Calculations on Al2MoO6 [No. 136] with r²SCAN yield an EST (electron) of 0.27 eV and a self-trapped electron level depth of 1.05 eV.
Calculations on Bi2WO6 [Aea2] with r²SCAN (remark: no self-trapped carrier was found) yield an EST (electron) of 0.00 eV.
With r²SCAN, we obtain for ZrSnO4 [P2/c] an EST (electron) of 0.28 eV and a self-trapped electron level depth of 1.45 eV.
Calculations on MgBe2N2 [No. 164] with r²SCAN (remark: no self-trapped carrier was found) yield an EST (electron) of 0.00 eV and a self-trapping energy of a metal- or metalloid-centered electron polaron of 0.00 eV.
With r²SCAN, we obtain for Y2Ti3O9 [No. 62] an EST (electron) of 0.07 eV and a self-trapped electron level depth of 0.50 eV.
With r²SCAN, we obtain for K2NiF4-type Ba2ZrO4 (remark: no self-trapped carrier was found) an EST (electron) of 0.00 eV.
With r²SCAN, we obtain for orthorhombic zirconium molybdate an EST (electron) of 0.44 eV and a self-trapped electron level depth of 1.57 eV.
With r²SCAN, we obtain for Ba3In2O6 [I4/mmm] (remark: no self-trapped carrier was found) an EST (electron) of 0.00 eV and a self-trapping energy of a metal- or metalloid-centered electron polaron of 0.00 eV.
Calculations on TiGe2O6 [No. 136] with r²SCAN yield an EST (electron) of 0.05 eV, a self-trapped electron level depth of 0.63 eV and a Ti-centered electron polaron level depth of 0.63 eV.
Calculations on β-Ba3Y(BO3)3 with r²SCAN yield an EST (electron) of 0.80 eV and a self-trapped electron level depth of 2.72 eV.
With r²SCAN, we obtain for Ba2Zr3S8 [C2/m] (remark: no self-trapped carrier was found) an EST (electron) of 0.00 eV and a self-trapping energy of a metal- or metalloid-centered electron polaron of 0.00 eV.
With r²SCAN, we obtain for Mg2Te3O8 [No. 15] an EST (electron) of 1.11 eV, a self-trapped electron level depth of 3.04 eV and a self-trapping energy of a metal- or metalloid-centered electron polaron of 1.11 eV.